First-principles data

| Formula | System | Method | Remark | ΔBE_initial(O 1s) vs. substrate peak [eV] |
|---|---|---|---|---|
| a-SiO2 (4.1 Si-CH3/nm²) | O atom (in O2; bonded to O, and to C of the surface) of reacted O2 (turned into CH3O2 (with CH3 from the slab, on Si)), adsorbate coverage of 0.69 per nm² | r²SCAN ΔSCF on r²SCAN+rVV10 geometries | its lab check passed, but had no case like this; one small patch, and a learned potential made the glass; other products may be lower | 1.92 |